First-principles data

| crystal | space group | system | theory | result |
|---|---|---|---|---|
| TaW | Imma | - | GGA-PBE | lattice constant a 3.234 Å; b lattice parameter 4.562 Å; c lattice constant 9.266 Å; ρ 17.73 g/cm3; average nearest-neighbour interatomic distance 2.773 Å; minimum distance between any two atoms 2.748 Å |
| niobium phosphide(110) slab | I41md, No. 109 | 5.9 Å slab | GGA-PBEsol | average nearest-neighbour interatomic distance 2.451 Å; slab thickness between the outermost nuclei 4.766 Å; minimum distance between any two atoms 2.362 Å |
| Cd2Hg2S3Se | R3m | Sb substituting for Hg (next to 3 S and 1 Se), 1 in 8 | GGA-PBE | substitution energy 1.1 eV |
| ordered Ga1.5Al0.5O3 | R3, No. 146 | V_Ga⁰ center (site 3 of 3), 40 atoms per supercell | PBEsol+D3 | net spin magnetic moment per cell 3 μB; highest spin moment of any atom 0.529 μB |